DFT results

| compound | case | theory | remark | result |
|---|---|---|---|---|
| interstitial H near the interface of nitrided SiO2 on 4H-SiC(11-20) | 4.9 Å into the amorphous SiO2 from interface 2, bonded to 1 O at charge +1, bonded to 1 Si at charge -1 | r2SCAN | one site in one model; a metastable level in HSE06; the same calculation in HSE06 missed its lab check | +1/0 trap level above the valence band edge of 4H-SiC 2.12 eV |
| an O vacancy with added F near the interface of Al2O3 on 4H-SiC(0001) | 0.8 Å into the amorphous Al2O3 from interface 1, the Si face, (0001), of 4H-SiC against Al2O3 | TASK | one site in one model; a metastable level in HSE06; includes a wider rearrangement of the stack; the same calculation in HSE06 missed its lab check | 0/-1 trap level above the valence band edge of 4H-SiC 2.39 eV |